Computed values

With HSE06 on r²SCAN geometries, we obtain for Cu diffusion via vacancies in titanium carbide TiC (Fm-3m) (on Ti's site, paired with a vacancy of Ti) (remark: not checked against measurements; a lower path may be missing; activation energies built on it missed their lab check) an upper bound on the 3D migration barrier of 4.57 eV.